{"formula": "PtSeTe", "sg": "#156", "xc": "rVV10", "lowest optical phonon frequency at Γ (imaginary shown as negative) [cm-1]": 115.3}
{"formula": "MgLi2TiSe4", "sg": "#82", "xc": "DFT-HSE06", "electron effective mass [m_0]": 1.72}
{"formula": "Rb2ZnCl4", "sg": "#139", "xc": "BEEF-vdW", "lowest optical phonon frequency at Γ (imaginary shown as negative) [cm-1]": -47.09}
{"formula": "InAl2P2Sb", "sg": "#44", "xc": "DFT-HSE06", "calculated bandgap [eV]": 0.87}
{"formula": "AgAlO2", "sg": "#122", "xc": "SCAN+rVV10", "energy per atom referenced to the R-3m structure [meV per atom]": 113.3}
{"formula": "Cs2H6GeO6", "sg": "R-3", "xc": "DFT-PBEsol", "E_form [eV atom⁻¹]": -1.38}
{"formula": "ScPdAg", "sg": "#107", "case": "same cell size and shape as ScAuAg", "xc": "HISS", "DOS within ~0.2 eV of EF [states/eV per atom]": 0.486, "Fermi velocity averaged over the Fermi surface [10⁵ m/s]": 5.482}
{"formula": "MgCd3SeTe3", "sg": "#25", "case": "uniaxial strain ∥ [010]: +1%", "xc": "DFT-HSE06", "calculated bandgap [eV]": 1.75}
{"formula": "Pd3Si", "sg": "#221", "case": "same cell size and shape as Ni3Si", "xc": "DFT-HSE06", "calculated bandgap [eV]": 0.00}
{"formula": "Ba2YSbO6", "sg": "#148", "xc": "DFT-PBEsol", "static dielectric constant κ": 26.0, "observed": "Ba2YSbO6 (cubic, Fm-3m): static permittivity = 25"}
{"formula": "Zr5Ta", "sg": "#189", "case": "same cell size and shape as Ti5Ta", "xc": "DFT-HSE06", "calculated bandgap [eV]": 0.00}
{"formula": "Cu2ZnZrSe4", "sg": "#121", "case": "shear strain of +4.5% between the [001] and [100] directions", "xc": "DFT-r2SCAN", "total energy per atom referenced to zero strain [meV per atom]": 2.554, "shear stress σs [GPa]": 0.800}
{"formula": "InGa3Al3As7", "sg": "#160", "xc": "DFT-PBEsol", "volume [Å³ per atom]": 23.5}
{"formula": "Ru4GeSi3", "sg": "R3", "xc": "PET-OMat-S (machine-learned potential)", "bulk elastic modulus [GPa]": 187}
{"formula": "Ca2RhLiN", "sg": "#123", "case": "same cell size and shape as Ca2RhAgN", "xc": "DFT-r2SCAN", "average nearest-neighbor distance ⟨dNN⟩ [Å]": 2.393, "⟨d⟩ from the Li site to its 22 NNs [Å]": 3.600}
{"formula": "K2Ga2S2TeSe", "sg": "Pm", "xc": "DFT-HSE06", "calculated bandgap [eV]": 1.89}
{"formula": "MnC2N2SeS", "sg": "#8", "xc": "rVV10", "remark": "not the ground state; doubtful", "mh* (harmonic average over directions) [m_0]": 3.551}
{"formula": "Mn5SbTe2", "sg": "#139", "xc": "DFT-HSE06", "remark": "doubtful: it includes the strain energy of another functional's geometry", "E_form [eV atom⁻¹]": 0.16}
{"formula": "MgO", "sg": "#225", "case": "uniaxial strain ∥ [110]: -0.8%", "xc": "DFT-r2SCAN", "ρ [g cm⁻³]": 3.621, "average nearest-neighbor distance ⟨dNN⟩ [Å]": 2.094, "shortest center-to-vertex distance in the O coordination polyhedron [Å]": 2.094, "largest O–ligand distance in the first coordination shell [Å]": 2.107, "mean ε_trans [%]": 0.138, "observed": "unstrained MgO (periclase, Fm-3m): density = 3.56 g/cm³"}
{"formula": "Tl2LiYI6", "sg": "#225", "xc": "DFT-PBEsol", "remark": "without LO-TO splitting", "highest optical phonon frequency at Γ [cm-1]": 251}
{"formula": "CsRb2KS2", "sg": "#115", "xc": "DFT-PBEsol", "single-crystal elastic constant C33 [GPa]": 30.96, "single-crystal elastic constant C44 [GPa]": 5.99, "frequency of the highest optical mode at Γ in the computed cell [cm-1]": 178.6, "excess enthalpy over a mechanical mixture of P-4m2 Rb3KS2 and P-4m2 Cs3KS2 [meV per atom]": 2.029, "ν_VRH": 0.314, "longitudinal wave speed cL in a polycrystal [km/s]": 3.045}
{"formula": "RbLiBr2", "sg": "#71", "xc": "DD-RSH-CAM", "calculated minimum vertical band gap [eV]": 7.399}
{"formula": "Fr2NaInF6", "sg": "#225", "xc": "LDA+SOC", "bulk elastic modulus [GPa]": 48}
{"formula": "CaF2", "sg": "#58", "xc": "MS-PBEl", "energy relative to the fluorite phase [meV per atom]": 40.22}
{"formula": "HfRh2Cu", "sg": "#123", "xc": "DFT (LDA)", "volume [Å³ per atom]": 14.0}
{"formula": "Cs3KRb2Au3Cl3", "sg": "#8", "xc": "DFT-r2SCAN", "ρ [g cm⁻³]": 4.388, "average nearest-neighbor distance ⟨dNN⟩ [Å]": 3.349, "a [Å]": 8.378, "b-axis length [Å]": 14.51, "lattice parameter c [Å]": 8.599, "∠(a, c) of the conventional cell [°]": 109.0}
{"formula": "Mo3AlCN", "sg": "#164", "case": "same cell size and shape as Ti3AlCN", "xc": "DFT-PBEsol", "DOS within ~0.4 eV of EF [states/eV per atom]": 0.760}
{"formula": "In5P2As2Sb", "sg": "#160", "xc": "PET-MAD-S 1.6 (machine-learned potential)", "G_VRH [GPa]": 25.07, "polycrystalline Young's modulus (Hill) [GPa]": 65.42, "single-crystal elastic constant C11 [GPa]": 93.33, "single-crystal elastic constant C12 [GPa]": 39.07, "single-crystal elastic constant C13 [GPa]": 33.31, "single-crystal elastic constant C33 [GPa]": 105.0}
{"formula": "YTa3Al8", "sg": "R3m", "xc": "r2SCAN+SOC", "E_form [eV atom⁻¹]": -0.29}
{"formula": "KYSSe", "sg": "#160", "xc": "MS1", "E_form [eV atom⁻¹]": -1.99}
{"formula": "EuCo2Ge2", "sg": "#139", "xc": "PBEsol+SOC", "calculated bandgap [eV]": 0.00}
{"formula": "LaYV2O8", "sg": "#119", "case": "at 3 gigapascals", "xc": "DFT-r2SCAN", "static dielectric constant κ": 11.4}